Simulation summary

formula & symmetry & system & functional & substitutional energy [eV] \\
\hline
HfSn3S7Se & R3m & Ga substituting for Sn, 1 in 12 & r²SCAN & 0.87 \\